Computed values

r²SCAN+D3(BJ) gives ScSbSe3 in P21/m, monoclinic (biaxially strained by -0.8% in the (001) plane) an electron band mass of 0.70 m_0.
r²SCAN+D3(BJ) gives C5H7N11O6 in P-1, triclinic (pressure: 0.5 GPa) (remark: doubtful) an electron band mass of 4.01 m_0.
HISS predicts that C6H10Cl4N4Pt in P-1, triclinic (pressure: 1 GPa) has an electron band mass of 2.37 m_0.
LAK gives CFN in Pmmn (at 1.5 GPa) an electron band mass of 0.66 m_0.
PBEsol gives AgF2H in R-3m, rhombohedral (biaxially strained by +2% in the (0001) plane) an electron band mass of 0.55 m_0.
r²SCAN+D3(BJ) gives GeH3Cl in Cmc21 an electron band mass of 0.56 m_0.
rev-vdW-DF2 predicts that CF5NS2 in P-1, triclinic (biaxially strained by -1% in the (100) plane) has an electron band mass of 2.79 m_0.
PBEsol gives Al4BaO7 in C2/c, monoclinic (under uniaxial strain of +1.2% in the [001] direction) an electron band mass of 0.41 m_0.